Computed values

* Ge2 Sr1 Zn4 in No. 65, (061) facet: r²SCAN surface energy 0.65 J/m^2
* Mn1 Si2 Zr1 in No. 71, (100) facet: r²SCAN surface energy 1.82 J/m^2
* Ti3IrO in Cmcm, (131) surface: r²SCAN surface energy 2.06 J/m^2
* InSb-IV in Cmcm, (010) surface: r2SCAN+rVV10 surface energy 0.44 J/m^2
* SrNd2Al2O7 in I4/mmm, (100) surface: r2SCAN+rVV10 surface energy 1.76 J/m^2
* MgBeSe2 in I-42d, (110) surface: r²SCAN surface energy 0.51 J/m^2
* Cu1 La1 S3 Sr1 in No. 62, (012) facet: r²SCAN surface energy 0.65 J/m^2
* Ru1 Se5 Y6 in No. 12, (10$\bar{1}$) facet: r²SCAN surface energy 0.71 J/m^2